Simulation summary

When a surface As atom (bonded to 3 Ga, and to Sn of the adsorbate; 0.4 Å below the adsorbate-free surface's top heavy atom) beside intact adsorbed Sn(NMe2)4 on clean GaAs(110) surface (at a coverage of 0.74/nm²) is calculated with PBEsol ΔSCF on r2SCAN+rVV10 geometries (remark: its lab check passed, but had no case like this; partly dissociated, with a bond stretched by over 18%; its calibration, in a metal, may not carry over), the As 3d5/2 core-level binding energy (CLBE, from the surface's pre-adsorption vacuum level, aligned to one measured peak) is 45.70 eV.